First-principles data

Within HSE06, the (010) CoMnB2 surface (Pmc21) (thickness t = 7.9 Å) is found to have a largest spin moment on one atom of 3.894 μB.
Within sX-LDA, NbCoSr2O6 (Fm-3m) is found to have a theoretical widest gap near the Fermi level of 4.250 eV and a theoretical gap between filled and empty levels of 4.250 eV.
Within r²SCAN+rVV10, a V_{Se}^{0} center (site 4 of 4) in PtSn2S2Se4 (P3m1) (supercell size: 36 atoms, reference: pure elements) is found to have a formation energy of 1.60 eV.
Within r²SCAN+SOC, the (0001) Ti6ZrGe4 surface (R-3m) (thickness t = 7.0 Å) is found to have a work function of 4.61 eV.
Li4SnPbS4Se2 (Cm) was studied in r²SCAN, where its formation energy equals -0.95 eV per atom.
Within AM05, HfZrSn2S8 (C2/m) is found to have a theoretical widest gap near the Fermi level of 0.344 eV and a theoretical gap between filled and empty levels of 0.344 eV.
Within rev-vdW-DF2, a sheet of ordered Hf0.5Ti0.5Se2 (C2/m) (2L) is found to have a density of states within about 0.2 eV of the Fermi level of 0.188 states/eV per atom.
The (001) surface of IrB2 (Pmmn) (8.0 Å film) was studied in r²SCAN, where its work function equals 4.32 eV.
Within LDA, a Sc_{La}^{0} center in Ni4ScLa (F-43m) (24 atoms per supercell) is found to have a density of states within about 0.4 eV of the Fermi level of 0.768 states/eV per atom.
Within r²SCAN+D3(BJ), a sheet of ErSeI (Pmmn) (2L) (remark: not the ground state) is found to have an electron affinity of 5.53 eV.
Within HSE06, sigma-Ni2P2O7 (P21/c) (remark: not the ground state) is found to have a largest spin moment on one atom of 1.783 μB.
the (100) AgYS2 surface (C2) (thickness t = 16.6 Å) was studied in r²SCAN, where its ionization potential equals 6.23 eV.
Zn3Ag9Sr (P-1) was studied in r²SCAN, where its lattice constant a equals 5.286 Å, its lattice constant b equals 7.013 Å and its lattice constant c equals 7.261 Å.
CrV (Imma) was studied in r²SCAN, where its formation energy equals 0.05 eV per atom.
Within r²SCAN+SOC, Pt4Rh7Ru (P-3m1) is found to have a formation energy of -0.01 eV per atom.
Within r²SCAN, Sb substituting for Sn in SnPtO4 (P2/m) (1 in 4) is found to have a lattice constant a of 4.666 Å, a lattice constant b of 3.199 Å, a lattice constant c of 4.665 Å, a mean distance from the doped site to its 6 nearest neighbours of 2.022 Å and a change in volume per atom of 0.987 %.
the (11-20) CuPtNb surface (P-6m2) (thickness t = 8.6 Å) was studied in r²SCAN+SOC, where its work function equals 4.72 eV.
Within r²SCAN, a Mn_{Sn} center in chalcopyrite zinc tin antimonide (x_Mn = 10%) (remark: doubtful: the moment doesn't fit the electron count, so bands are partly filled on this k-mesh) is found to have a theoretical gap between filled and empty levels of 0.000 eV.
Within PBEsol, the (010) Al2Ni2Ru3Ti3 surface (Amm2) (thickness t = 8.3 Å) is found to have a density of states within about 0.2 eV of the Fermi level of 0.711 states/eV per atom.
Within r²SCAN, the (10-10) surface of LiTl2TiCl6 (R-3) (8.0 Å film) is found to have a surface energy of 0.24 J/m².
the (001) scheelite-type neodymium(III) arsenate surface (thickness t = 5.7 Å) was studied in HSE06, where its ionization potential equals 8.28 eV.
Sn3Pd2Ni6Sb (Pmm2) was studied in r²SCAN+rVV10, where its density of states within about 0.4 eV of the Fermi level equals 0.622 states/eV per atom.
The (010) surface plane of Li3TaO4 (lithium orthotantalate) (C2/m) (thickness t = 4.6 Å) was studied in r²SCAN+D3(BJ)-ATM, where its ionization potential equals 5.99 eV.
NbBC (P-6m2) was studied in HSE06, where its volume equals 9.1 Å³ per atom.